- Mo–I bond cleavage in adsorbed MoI on Mo(321), leaving Mo* and I*: harmonic transition-state theory on RPBE//rev-vdW-DF2 log10 of the rate constant of the forward reaction in s⁻¹ at 200 °C 10.1, log10 of the rate constant of the forward reaction in s⁻¹ at 300 °C 10.5, log10 of the rate constant of the forward reaction in s⁻¹ at 400 °C 10.7, log10 of the reverse rate constant in s⁻¹ at 300 °C, per site at unit coverages 11.5
- cyclo[C(C(CH₂)₂)CH(O)CHC(CH)CHCH](ads) + O(ads) → cyclo[C(C(CH₂)₂)CH(O)CHC(C)CHCH](ads) + OH(ads) on Ru(0001): harmonic transition-state theory on optB88-vdW//rev-vdW-DF2 (remark: the same calculation in rev-vdW-DF2 missed its lab check on barriers) log10 of the forward rate constant in s⁻¹ at 200 °C, per site at unit coverages -1.4, log10 of the forward rate constant in s⁻¹ at 300 °C, per site at unit coverages 1.2, log10 of the forward rate constant in s⁻¹ at 400 °C, per site at unit coverages 3.0, log10 of the reverse rate constant in s⁻¹ at 300 °C, per site at unit coverages 5.0